crystal	space group	system	functional	result
LiCaCrF6	P-31c	-	r²SCAN+U	crystallographic density D_x 3.23 g/cm^3; decomposition energy (negative if stable) -18 meV/atom
PdTeSe	P-3m1	spin-orbit: if heavy	the Boltzmann equation for a metal (r²SCAN, scaled by Ziman's formula, with PBEsol's spin-orbit correction)	r2SCAN Ziman electron-phonon resistivity at 77 K, SOC-corrected where applicable 6.02 μΩ cm